DFT results

ωB97M-V//r2SCAN+rVV10 gives the reaction [C5H7O2]* + Mo(NtBu)2(NMe2)2 → NMe2* + [C5H7O2]Mo(NtBu)2(NMe2)* (Mo(NtBu)2(NMe2)2 = bis(tert-butylimido)bis(dimethylamido)molybdenum) at a full inhibitor layer of acetylacetone (enol) (bound by Hacac + OH* → C5H7O2* + H2O; 3.6 per nm²), less one molecule per cell, on amorphous Al2O3 with 7.2 OH per nm² (1.11 nm² cell) (remark: not checked against measurements; one patch of a glass that a learned potential made; the slab has a lower form) a reaction energy (from the separated reactants to the adsorbed products) of 0.49 eV.
r2SCAN on r2SCAN+rVV10 geometries gives one HF molecule in amorphous SiO2 (remark: not checked against measurements; a learned potential made the glass) a solution energy at the lowest site (from the free gas, negative if bound, median over 5 cells) of -0.36 eV.
DFT-r2SCAN gives an In atom (bonded to 6 O; 2.55 Å from the defect) at an O vacancy holding one H (charge -1; as H on metal; the missing O was bonded to 2 In, 1 Ga and 1 Zn; nearest metals In at 2.0 Å, Zn at 2.0 Å, Ga at 2.5 Å, In at 2.6 Å and Zn at 3.1 Å) in a-In–Ga–Zn–O with cation ratio In:Ga:Zn = 1:3:6 (remark: not checked against measurements; a learned potential made the glass; the structure isn't a minimum in HSE06; metals trap two of the electrons, and in HSE06 such forms are almost never as stable as charge +1; includes a lasting rearrangement of the glass; without the cell's charged background, about 0.2 eV higher per unit of positive charge; with the core hole its sign may differ) an initial-state In 1s binding-energy shift (relative to its element's mean in the defect-free film) of 0.05 eV and an initial-state In 1s binding-energy shift (relative to the same atom without the defect) of 0.37 eV.
DFT-r2SCAN predicts that an In atom (bonded to 5 O and 1 H; to 6 O without the defect; 2.01 Å from the defect) at interstitial H (charge -1; as H on metal; nearest metals Zn at 1.8 Å, In at 2.0 Å, In at 2.4 Å, Ga at 2.7 Å and Ga at 2.7 Å) in melt-quenched amorphous InGaZnO4 (quench rate 3 K/ps) (remark: such values missed their lab check, which had only other elements; a learned potential made the glass; usually not the lowest form at this charge) has a quadrupole coupling C_Q of ¹¹⁵In of -209 MHz and a field-gradient asymmetry η of 0.23.
r2SCAN-D4//ωB97X-D3(BJ) gives the polar dissociation of an isolated PH3 molecule to PH2⁺ and H⁻ by electron impact (remark: not checked against measurements) a thermochemical threshold energy at 0 K of 12.83 eV.
DFT-HSE06 predicts that an O vacancy near the interface of a SiO2 layer on top of Si3N4 (0.2 Å into the amorphous SiO2 from interface 2, at a site bonded to 2 Si) (remark: one site in one model; the defect moves or rebonds away from this site; this method missed its lab check; includes rebonding) has a mass-weighted displacement ΔQ between the charge states (+2/0) of 11.3 amu^½ Å.
r2SCAN + SOC + Boltzmann transport with a constant mean free path predicts that Rh2Ga9 in Pc, no. 7 (r2SCAN structure, axes b < a < c) (remark: the same calculation in r2SCAN missed its lab check) has an apparent carrier density from the size of the mean Hall coefficient at 295 K of 8.34 ×10²² cm⁻³ and a Hall mobility at 295 K per nm of mean free path of 0.244 cm²/(V s).
LC-ωPBE-D3(BJ)/SMD//B3LYP-D4 predicts that the aqueous cleavage of the Si-O bond of C6H18O3Si3 (SMILES C[Si]1(C)O[Si](C)(C)[O:2][Si:1](C)(C)O1, between its mapped atoms) by OH⁻ (3 further explicit waters, etchant at 1 mol/L, associative path) (remark: this method missed its lab check) has a Gibbs energy barrier at 25 °C (largest rise from the reactants or any minimum reached first) of 72.9 kJ/mol and a log10 of the Eyring rate per bond in s⁻¹ (25 °C, 1 mol/L of etchant) of 0.0.
RPBE predicts that a single Mo adatom on two layers of pseudomorphic Ag on Mo(110) (remark: not checked against measurements; a lower site may have been missed; the added element's arrangement is assumed) has a hopping diffusion barrier in the easiest direction of 0.094 eV and a barrier for exchange with a surface atom of 0.385 eV.
binary-encounter-Bethe (BEB) theory on Hartree-Fock orbitals with an ωB97M-V threshold gives gaseous Si(vinyl)Cl (name: chloro(vinyl)silicon) (remark: not checked against measurements) a total electron-impact ionization cross section at 70 eV of 11.3 Å², a total electron-impact ionization cross section at 100 eV of 10.7 Å², a total electron-impact ionization cross section at 200 eV of 8.18 Å², a total electron-impact ionization cross section at 500 eV of 4.65 Å² and a total electron-impact ionization cross section at 1000 eV of 2.78 Å².
LC-ωPBE-D3(BJ)/SMD//B3LYP-D4 predicts that the aqueous cleavage of the Ge-Si bond of Ge(OSiH3)(SiH3)2-SiH3 (a cluster model of SiGe under its native oxide) by F⁻ (3 further explicit waters, etchant at 1 mol/L, associative path) (remark: this method missed its lab check; no saddle was found, so a constrained structure stands in for it) has a Gibbs energy of the first transition state relative to the separated reactants (Ge-F forms, 25 °C) of 53.4 kJ/mol.
RPBE gives substitutional F (F_Al) in the off-centre configuration in CuAl in C2/m, no. 12 (the 2d Al site, cell with β = 125°) (remark: not checked against measurements) a formation energy relative to that of F's most stable site (extreme Cu-rich limit, where a native defect costs no energy) of 0.73 eV, a formation energy relative to that of F's most stable site (extreme Al-rich limit, where a native defect costs no energy) of 1.53 eV and a formation energy relative to that of F's most stable site (chemical potentials midway between their two extremes) of 1.13 eV.
ωB97X-D3(BJ) predicts that gaseous B(OH2)⁺ (singlet, cation of: aquaboron) has a B-O distance of 1.501 Å.
r2SCAN + Boltzmann transport with a constant mean free path gives Heusler Ni2VGa (r2SCAN structure) (remark: this method missed its lab check; the lattice has imaginary phonons at 295 K in one or more functionals) an ordinary weak-field Hall coefficient at 295 K (negative if electron-like) of 2.58 ×10⁻¹⁰ m³/C.
LAK + Landauer transport gives the titanium-containing Σ = 3 (112)[1-10] symmetrical tilt boundary in face-centred cubic Al (substituting for Al, 5.12 solute atoms per nm²) (remark: the same calculation in r2SCAN missed its lab check on pure metals' clean boundaries; the solute changed the boundary's structure; may not be converged) a specific resistance added to the clean boundary's of 0.577 fΩ m², a specific resistance of 0.927 fΩ m², a mean electron reflection probability of 56.2 % and a Landauer conductance per area of 0.6064 ×10¹⁵ S/m².
LDA on r2SCAN+rVV10 geometries predicts that an Y_Hf–V_O pair at the 180° domain wall lying in the (010) plane of the polar o-phase (Pca2₁) of Hf0.5Zr0.5O2 (with the tetragonal pattern reversed and the polar layers in register, which is locally Pbca, cations ordered in planes that alternate along c, charge +1, defect at (0, 0, 0) and (0.25, -0.25, -0.25) of the non-polar parent's cell, 3-fold O site, one defect per 53 Å² of wall) (remark: not checked against measurements; the defect partly reverses its neighbours; the defect changes its form as the wall passes; the defect's form is only metastable; uncorrected for its images' field, which can attract the wall) has a size of its energy difference between the two domains of 0.162 eV.
DFT-r2SCAN gives antipolar orthorhombic (Pbca) HfO2 with Ba on 3.12% of the cation sites and compensating vacancies on 1.56% of the O sites (clamped to the polar phase's (001) plane at +1% biaxial strain, in its own lowest orientation, one quasi-random Hf31BaO63 cell) (remark: not checked against measurements) an energy relative to the polar Pca21 film of -20.9 meV per formula unit.
r2SCAN with HSE06 band edges gives interstitial Zn in α-Si3N4 in P31c (remark: a lower state may be missing; the guest may have taken a host atom's site; an unsure finite-size correction; the host's gap may be too narrow) a transition level above valence band (0/-3) of 5.50 eV and a transition level below conduction band (0/-3) of 0.64 eV.
r2SCAN with HSE06 band edges gives a substitutional Ir impurity at the Ga site (IrGa) in zinc-blende gallium arsenide in F-43m, no. 216 (remark: spin-orbit coupling matters here, and is left out; less sure for a partly filled d or f shell) a transition level above valence band (+1/0) of 0.55 eV, a transition level below conduction band (+1/0) of 0.81 eV, a transition level above valence band (0/-1) of 0.99 eV and a transition level below conduction band (0/-1) of 0.37 eV.
r2SCAN ΔSCF on r2SCAN+rVV10 geometries gives a Cl atom (bonded to In; one of 3 alike) of intact adsorbed InCl3 on Si(100)-(2×1) with two H atoms per dimer, one at each end (coverage 0.85 per nm²) (remark: its lab check passed, but had no case like this; at best metastable, as a reacted form is lower) a core-level Cl 2p3/2 binding energy (from the vacuum level of the adsorbate-free surface, calibrated to one measured line) of 203.56 eV.
transition-state theory on optB88-vdW//r2SCAN+rVV10 predicts that the reaction Ru(EtCp)2 → C14H17Ru* + H* (by C-H scission; Ru(EtCp)2 = bis(ethylcyclopentadienyl)ruthenium) at a full inhibitor layer of pyridine (bound by pyridine → C5H4N* + ½ H2; 4.7 per nm²) on bare Cu(111) (1.48 nm² cell, gas at 10 Pa) (remark: not checked against measurements; the inhibitors move aside, over an unknown barrier; with estimated vibrations) has a Arrhenius activation energy of the reaction from the adsorbed state (250 °C) of 2.50 eV, a log10 of the rate constant of the reaction from the adsorbed state in s⁻¹ (250 °C) of -10.3, a log10 of the reverse rate constant in s⁻¹ (250 °C) of 9.1 and a log10 of the reaction probability per collision (250 °C) of -22.3.
r2SCAN+rVV10 gives O in place of N at the 180° domain wall on (21-30) in wurtzite AlN (an IDB* with a kink every 2½ cells, whose step moves those kinks, charge +1, one defect per 123 Å² of wall) (remark: not checked against measurements; uncorrected for its images' field, which can attract the wall) a barrier for the wall to step through the defect (easier direction) of 1.106 eV, a barrier for the wall to step through the defect (harder direction) of 1.109 eV, a highest overall climb for the wall to pass the defect (easier direction) of 1.661 eV and a highest overall climb for the wall to pass the defect (harder direction) of 1.677 eV.
B2GP-PLYP-D3(BJ)//ωB97X-D3(BJ) gives gaseous LaMeCl2 (name: dichloro(methyl)lanthanum) (remark: not checked against measurements) a vertical ionization energy of 8.89 eV, an adiabatic ionization energy of 8.01 eV, a vertical electron affinity of 1.11 eV, an adiabatic electron affinity of 1.19 eV and an anion vertical detachment energy of 1.28 eV.
ωB97M-V/C-PCM//B3LYP-D4 gives the aqueous cleavage of the Si-N bond of Si(NH2)2F-NHSiH3 (a cluster model of silicon nitride) by H2SO4 (3 further explicit waters, etchant at 1 mol/L, its parts already together, associative path) (remark: this method missed its lab check; probably overstates the barrier, as another protonated group would leave first; ωB97M-V's Si-N barriers are far below those from measured etch rates) a Gibbs energy barrier at 25 °C (largest rise from the reactants or any minimum reached first) of 47.3 kJ/mol and a log10 of the Eyring rate per bond in s⁻¹ (25 °C, 1 mol/L of preassociated etchant) of 4.5.